Compound	Space group	System	Method	Remark	Average lattice thermal conductivity at 300 K (BTE, r2SCAN) with the atomic mass of one element changed [W m⁻¹ K⁻¹]	Maximum directional κL at 300 K from the r2SCAN phonon Boltzmann transport equation with one element's mass modified [W m⁻¹ K⁻¹]	Smallest principal component of the lattice thermal conductivity tensor at 300 K from the Boltzmann transport equation with r²SCAN and a modified mass for one element [W m⁻¹ K⁻¹]	Ratio of κph along the most conductive direction to that along the least conductive at 300 K with one element assigned a different mass (Boltzmann transport, r²SCAN meta-GGA)	Isotopically pure average lattice thermal conductivity at 300 K (r2SCAN, BTE, one element's mass changed) [W m⁻¹ K⁻¹]	κph,a (300 K, r2SCAN BTE, modified mass for one atomic species) [W m⁻¹ K⁻¹]
V3Mn2Fe	P-3m1, no. 164	temperature: 300, mass of: V, mass: 100.0	Boltzmann equation in r²SCAN, with V's mass set to 100	without scattering by electrons or spins; metallic, and in good metals electrons carry most of the heat; the lattice part leaves out scattering by electrons, so may be too high	57.28	57.82	57.01	1.01	58.62	57.01